formula, system, functional, remark, "energy of adsorption before reaction, with negative values for bound states [eV]", reaction energy from separated reactants to separated products [eV], "energy of the separated products relative to the separated reactants, at the best site found [eV]", "product-complex energy relative to the separated reactants (products adsorbed, not yet desorbed) [eV]", E_des of the gaseous product [eV]
α-cristobalite SiO2(101) with 4.9 single silanols per nm², "reaction O-VO(OiPr)2* + H → O-VO(OiPr)(OCMe2)* + H2 (hydrogen abstraction by a radical; following O-H* + VO(OiPr)3 → O-VO(OiPr)2* + iPrOH; the grafted V is bonded to one O of the surface), 1.63 nm² cell", HSE06-D3(BJ)//r²SCAN+rVV10, not checked against measurements, 0.06, -1.47, -1.58, -1.53, 0.07